Calculated properties

[transition-state theory on rev-vdW-DF2 with r²SCAN+rVV10's prefactor] lone In adatom on an octahedrally coordinated (1T) HfS2 monolayer (remark: the same calculation in r2SCAN+rVV10 missed its lab check on barriers; only a scale, as the barrier is under 3 kT): rate per path of hopping in the easiest direction (100 °C) = 6.3e+10 s⁻¹, rate per path of hopping in the easiest direction (250 °C) = 1.4e+11 s⁻¹, rate per path of hopping in the easiest direction (400 °C) = 2.3e+11 s⁻¹
[transition-state theory on PBEsol with r²SCAN+rVV10's prefactor] isolated Co adatom on Ta(110) whose top layer contains Si at a fraction of 1/4 (remark: not checked against measurements; the adatom is metastable, as it's lower once it enters or rearranges the surface; probably depends on the cell's size; the added element's arrangement is assumed): rate per path of hopping in the easiest direction (25 °C) = 2.5e-09 s⁻¹, rate per path of hopping in the easiest direction (100 °C) = 5.1e-05 s⁻¹, rate per path of hopping in the easiest direction (250 °C) = 4.3 s⁻¹, rate per path of hopping in the easiest direction (400 °C) = 2300 s⁻¹
[transition-state theory on r²SCAN+rVV10 with rev-vdW-DF2's prefactor] single Zn atom adsorbed on the bare (001) surface of W2N in the tetragonal β-Mo2N structure (remark: this method missed its lab check on barriers; the slab's magnetism may be an artefact; the surface is metastable, as it has a lower form): rate per path of hopping in the easiest direction (25 °C) = 0.22 s⁻¹, rate per path of hopping in the easiest direction (100 °C) = 140 s⁻¹, rate per path of hopping in the easiest direction (250 °C) = 230000 s⁻¹, rate per path of hopping in the easiest direction (400 °C) = 1.4e+07 s⁻¹
[transition-state theory on RPBE with r²SCAN+rVV10's prefactor] a single Pt adatom on Ag(111) under 1.5% of biaxial compression (remark: not checked against measurements; only a scale, as the barrier is under 3 kT): rate per path of hopping in the easiest direction (25 °C) = 4.5e+11 s⁻¹, rate per path of hopping in the easiest direction (100 °C) = 5.9e+11 s⁻¹, rate per path of hopping in the easiest direction (250 °C) = 8.1e+11 s⁻¹, rate per path of hopping in the easiest direction (400 °C) = 9.7e+11 s⁻¹
[transition-state theory on PBEsol with r²SCAN+rVV10's prefactor] a single W adatom on Cu(111) with Ag in a quarter of its top layer (remark: not checked against measurements; the added element's arrangement is assumed): rate per path of hopping in the easiest direction (25 °C) = 4700 s⁻¹, rate per path of hopping in the easiest direction (100 °C) = 250000 s⁻¹, rate per path of hopping in the easiest direction (250 °C) = 2.4e+07 s⁻¹, rate per path of hopping in the easiest direction (400 °C) = 2.9e+08 s⁻¹
[transition-state theory on RPBE with r²SCAN+rVV10's prefactor] adsorbed Co monomer on a pseudomorphic Pt double layer on Ru(0001) (remark: not checked against measurements; the adatom is metastable, as it's lower once it enters or rearranges the surface; the added element's arrangement is assumed): rate per path of hopping in the easiest direction (25 °C) = 3.2e+09 s⁻¹, rate per path of hopping in the easiest direction (100 °C) = 1.2e+10 s⁻¹, rate per path of hopping in the easiest direction (250 °C) = 5.5e+10 s⁻¹
[transition-state theory on RPBE with r²SCAN+rVV10's prefactor] a single Y adatom on Au(111) (remark: the same calculation in r2SCAN+rVV10 missed its lab check on barriers; only a scale, as the barrier is under 3 kT): rate per path of hopping in the easiest direction (25 °C) = 2.9e+11 s⁻¹, rate per path of hopping in the easiest direction (100 °C) = 4.6e+11 s⁻¹, rate per path of hopping in the easiest direction (250 °C) = 7.6e+11 s⁻¹, rate per path of hopping in the easiest direction (400 °C) = 1e+12 s⁻¹
[transition-state theory on r²SCAN+rVV10] lone Mn adatom on an octahedrally coordinated (1T) HfSe2 monolayer (remark: this method missed its lab check on barriers; may depend on the cell and k-mesh): rate per path of hopping in the easiest direction (25 °C) = 2500 s⁻¹, rate per path of hopping in the easiest direction (100 °C) = 170000 s⁻¹, rate per path of hopping in the easiest direction (250 °C) = 2.2e+07 s⁻¹, rate per path of hopping in the easiest direction (400 °C) = 3.2e+08 s⁻¹
[transition-state theory on rev-vdW-DF2 with r²SCAN+rVV10's prefactor] a single Ni adatom on bare MgO(100) (remark: the same calculation in r2SCAN+rVV10 missed its lab check on barriers; assumes that the spin changes freely along the path): rate per path of hopping in the easiest direction (25 °C) = 0.055 s⁻¹, rate per path of hopping in the easiest direction (100 °C) = 29 s⁻¹, rate per path of hopping in the easiest direction (250 °C) = 36000 s⁻¹, rate per path of hopping in the easiest direction (400 °C) = 1.9e+06 s⁻¹
[transition-state theory on RPBE] isolated W adatom on Ti(0001) under 3% biaxial tensile strain (remark: not checked against measurements; functionals disagree on its spin; the prefactor is assumed, and may be tenfold off): rate per path of hopping in the easiest direction (25 °C) = 2.5e+10 s⁻¹, rate per path of hopping in the easiest direction (100 °C) = 9.4e+10 s⁻¹, rate per path of hopping in the easiest direction (250 °C) = 4.7e+11 s⁻¹
[transition-state theory on HSE06//r²SCAN+rVV10 with r²SCAN+rVV10's prefactor] a single Ge adatom on monolayer MoSe2 (remark: the same calculation in r2SCAN+rVV10 missed its lab check on barriers; functionals disagree on its spin): rate per path of hopping in the easiest direction (25 °C) = 2.1e+08 s⁻¹, rate per path of hopping in the easiest direction (100 °C) = 1e+09 s⁻¹, rate per path of hopping in the easiest direction (250 °C) = 5.9e+09 s⁻¹, rate per path of hopping in the easiest direction (400 °C) = 1.6e+10 s⁻¹
[transition-state theory on PBEsol with r²SCAN+rVV10's prefactor] single Ni_ad on clean Al2O3(0001) (α phase) (remark: the same calculation in r2SCAN+rVV10 missed its lab check on barriers; functionals disagree on its spin): rate per path of hopping in the easiest direction (25 °C) = 1.2e+06 s⁻¹, rate per path of hopping in the easiest direction (100 °C) = 2.6e+07 s⁻¹, rate per path of hopping in the easiest direction (250 °C) = 8.2e+08 s⁻¹, rate per path of hopping in the easiest direction (400 °C) = 5.6e+09 s⁻¹
[transition-state theory on PBEsol] Si monomer on Zr(0001) (remark: the same calculation in r2SCAN+rVV10 missed its lab check on barriers): rate per path of hopping in the easiest direction (25 °C) = 5e+09 s⁻¹, rate per path of hopping in the easiest direction (100 °C) = 2.1e+10 s⁻¹, rate per path of hopping in the easiest direction (250 °C) = 1.1e+11 s⁻¹, rate per path of hopping in the easiest direction (400 °C) = 2.6e+11 s⁻¹
[transition-state theory on RPBE with PBEsol's prefactor] one adsorbed Ag atom on a (111)-oriented Rh substrate compressed by 1.5% along both in-plane directions (remark: not checked against measurements; only a scale, as the barrier is under 3 kT): rate per path of hopping in the easiest direction (25 °C) = 1.1e+11 s⁻¹, rate per path of hopping in the easiest direction (100 °C) = 1.8e+11 s⁻¹, rate per path of hopping in the easiest direction (250 °C) = 3.2e+11 s⁻¹, rate per path of hopping in the easiest direction (400 °C) = 4.3e+11 s⁻¹
[transition-state theory on PBEsol with r²SCAN+rVV10's prefactor] isolated W adatom on Mo(110) whose top layer contains Mg at a fraction of 1/4 (remark: not checked against measurements; the added element's arrangement is assumed): rate per path of hopping in the easiest direction (25 °C) = 1.3e-27 s⁻¹, rate per path of hopping in the easiest direction (100 °C) = 1.2e-19 s⁻¹, rate per path of hopping in the easiest direction (250 °C) = 1.5e-10 s⁻¹, rate per path of hopping in the easiest direction (400 °C) = 1.6e-05 s⁻¹
[transition-state theory on r²SCAN+rVV10] a single Mg adatom on Ge(100)-(2×1), with one H on each dimer atom (remark: this method missed its lab check on barriers): rate per path of hopping in the easiest direction (25 °C) = 3e+09 s⁻¹, rate per path of hopping in the easiest direction (100 °C) = 1.3e+10 s⁻¹, rate per path of hopping in the easiest direction (250 °C) = 6.6e+10 s⁻¹, rate per path of hopping in the easiest direction (400 °C) = 1.6e+11 s⁻¹